With r²SCAN+rVV10, we obtain for ZrCp(NMe2)3 adsorbed on bare Rh(111) (coverage 1.01 per nm², intact) a min. d(N–Rh), adsorbate N to surface Rh of 2.13 Å, a maximum adsorption-induced Zr–N bond length change of 0.136 Å, a maximum adsorption-induced Zr–C bond length change of 0.106 Å and a maximum adsorption-induced C–H bond length change of 0.018 Å.